Computed values

| crystal | symmetry | functional | result |
|---|---|---|---|
| tetragonal Zn4Au3PtLa2 | P-4m2, No. 115 | DFT (r2SCAN) | width of hyperbolic range 0.00 eV; mean interband ε2 from 800 to 2500 nm 46 |
| orthorhombic ZnAg2MgSr2 | Ibam, No. 72 | DFT (r2SCAN) | reflectance (450 nm) 73 %; reflectance (550 nm) 73 %; reflectance (633 nm) 71 %; reflectance (650 nm) 71 % |
| triclinic KCsSiO3 | P-1, No. 2 | r²SCAN with spin–orbit coupling | valence spin splitting 0.00 meV; valence spin splitting coefficient α 0.00 eV Å; conduction spin splitting 0.00 meV; conduction spin splitting coefficient α 0.00 eV Å |
| tetragonal CuY2O4 | I4/mmm, No. 139 | DFT (r2SCAN) | elastic constant (C11) 314 GPa; elastic constant (C12) 181 GPa; elastic constant (C13) 56.7 GPa; elastic constant (C33) 268 GPa; elastic constant (C44) 31.4 GPa; elastic constant (C66) 156 GPa |
| triclinic K2CuCr2O8·2H2O | P-1, No. 2 | r²SCAN+U | computed band gap 2.36 eV |
| SrCaHgAs2 | Cmc21 | r²SCAN+rVV10 | electron mass (along c) 0.11 m_e; electron mass (along a) 0.13 m_e; electron mass (along b) 0.16 m_e |
| tetragonal SnAlS2 | I4/mcm, No. 140 | hybrid DFT (HSE06) | computed band gap 0.00 eV |
| La2Al2Ge3 | C2/m | DFT (r2SCAN) | nearest neighbours (Al–Ge) 2.54 Å; nearest neighbours (Ge–Ge) 2.55 Å; nearest neighbours (La–Ge) 3.07 Å |
| orthorhombic NbCs5O4F2 | Amm2, No. 38 | r²SCAN+rVV10 | mean Bader basin volume (Cs) 35.3 Å³; mean Bader basin volume (Nb) 12.4 Å³; mean Bader basin volume (O) 19.7 Å³; mean Bader basin volume (F) 17.7 Å³ |
| orthorhombic TiCa5N4F2 | Amm2, No. 38 | r²SCAN shifted to the HSE06 gap | refractive index at 589 nm (along a) 2.25; refractive index at 589 nm (along b) 2.24; refractive index at 589 nm (along c) 2.23 |
| hexagonal Au2LaBaSb2 | P6_3/mmc, No. 194 | r²SCAN+rVV10 | permittivity at 633 nm (ε1) 7.6; permittivity at 633 nm (ε2) 11 |
| orthorhombic Rb4ClF3 | Cmmm, No. 65 | DFT (r2SCAN) | r2SCAN gap without the coupling 5.87 eV |